Calculated properties

Ba2 Ge1 Si1 in Amm2 by AM05 (remark: doubtful: it includes the strain energy of another functional's geometry) => formation energy per atom -0.6 eV atom⁻¹
In2 P1 Sb1 in R3m by PET-MAD-S 1.6 (machine-learned potential) => formation energy per atom -0.2 eV atom⁻¹